Crystal	Symmetry	System	Functional	Remark	Defect formation enthalpy ΔH_f [eV]
Zr₂TiRuN₄	#11	neutral N vacancy (VN) (next to 3 Ti and 3 Zr), relative to the pure elements, supercell of 32 atoms	MACE-MPA-0 (machine-learned potential)	-	2.77
MgCd₂S₃	#8	neutral S vacancy (VS) (site 3 of 6), relative to the pure elements, supercell of 36 atoms	HSE06	doubtful: it includes the strain energy of another functional's geometry	3.10
CaY₂Te₃	#164	neutral Te vacancy (VTe) (next to 6 Y), relative to the pure elements, supercell of 24 atoms	MS0	doubtful: it includes the strain energy of another functional's geometry	3.54
matlockite-type BaFCl	-	neutral F vacancy (VF), relative to the pure elements, supercell of 24 atoms	PBEsol	-	6.33
TiMo₂NbS₈	#44	neutral O in an interstitial position (Oᵢ), relative to the pure elements, supercell of 24 atoms	rVV10	-	-0.81
PdNi₂Si₂	#127	neutral Ni vacancy (VNi), relative to the pure elements, supercell of 30 atoms	r2SCAN	-	1.05
ordered In₀.₈Al₀.₂As	#8	neutral Li in an interstitial position (Liᵢ), relative to the pure elements, supercell of 30 atoms	PBEsol+D3(BJ)	doubtful: it includes the strain energy of another functional's geometry	-0.26
PtCu₆Zn	#123	neutral Cu vacancy (VCu) (site 2 of 2), relative to the pure elements, supercell of 32 atoms	r2SCAN	-	1.06
Ni₂HfGe₂	#139	neutral Ge on the Ni site (GeNi), relative to the pure elements, supercell of 25 atoms	HSE06	doubtful: it includes the strain energy of another functional's geometry	2.05
Ir2B3	P63/mmc	neutral He interstitial, 70-atom cell, Ir-rich	r2SCAN	doubtful: the cells may differ in a second way, such as a distortion that only some of them made, so their differences needn't come from the stated change	3.21
Mg₃TiRh₄	#166	neutral Mg vacancy (VMg) (next to 6 Mg and 8 Rh), relative to the pure elements, supercell of 32 atoms	PBEsol	-	3.40
Ti₅Ru₄Cu	#83	neutral N in an interstitial position (Nᵢ), relative to the pure elements, supercell of 30 atoms	r2SCAN	-	-1.34
Sr₃Rh₂Cu	#167	neutral Rh interstitial (Rhᵢ), relative to the pure elements, supercell of 24 atoms	r²SCAN+SOC	doubtful: it includes the strain energy of another functional's geometry	0.89
MgLaNi₂Ga₂	#164	neutral Mg vacancy (VMg), relative to the pure elements, supercell of 24 atoms	PBEsol	-	1.98
Nb₂TiC₃	#12	neutral C vacancy (VC) (site 1 of 2), relative to the pure elements, supercell of 36 atoms	r2SCAN	-	0.35
ordered Mg₀.₂Zn₀.₈	#12	neutral Mg vacancy (VMg), 30-atom supercell, Zn-rich conditions	r²SCAN+D3(BJ)-ATM	doubtful	0.74
MgMoPt₆	#123	neutral Mo on the Pt site (MoPt) (next to 4 Mg and 8 Pt), relative to the pure elements, supercell of 32 atoms	PBEsol	-	1.78
Zr₃AlS	#63	neutral Al on the Zr site (AlZr) (15-fold site), relative to the pure elements, supercell of 30 atoms	r²SCAN+SOC	doubtful: it includes the strain energy of another functional's geometry	1.86
MgAgSn	#139	neutral B in an interstitial position (Bᵢ), relative to the pure elements, supercell of 30 atoms	LDA	doubtful: it includes the strain energy of another functional's geometry	2.35
GaBAs2	P3m1	neutral As vacancy (next to 3 B and 1 Ga), 36-atom cell, from the pure elements	r²SCAN+D4	doubtful	1.54
PtNb2S4Se2	C2/m	neutral S vacancy (next to 3 Nb), 27-atom cell, from the pure elements	r2SCAN	doubtful: it includes the strain energy of another functional's geometry	1.88
Pt₅Sn	#12	neutral B in an interstitial position (Bᵢ), 36-atom supercell, Pt-rich conditions	r2SCAN	-	-0.16
Sn₂Pt₃S₃Se₇	#156	neutral Pt interstitial (Ptᵢ), relative to the pure elements, supercell of 45 atoms	mBEEF	doubtful: it includes the strain energy of another functional's geometry	1.26
In₇As₂Sb₅	#12	neutral Sb on the As site (SbAs), relative to the pure elements, supercell of 42 atoms	r2SCAN	-	0.22